compound	system	functional	remark	activation barrier (from the adsorbed state) [eV]	transition-state energy (relative to the separated reactants) [eV]	reverse barrier (from the adsorbed products) [eV]	overall barrier (largest rise from any state to a later one, desorption included) [eV]
hydroxylated α-cristobalite SiO<sub>2</sub>(101) with 4.9 single silanols per nm²	reaction Co(CO)3(NO) → Co(CO)2(NO)* + CO (neutral ligand's displacement), cell cross-section 1.63 nm² parallel to the surface	rev-vdW-DF2//r2SCAN+rVV10	not checked against measurements	1.34	0.95	0.18	1.34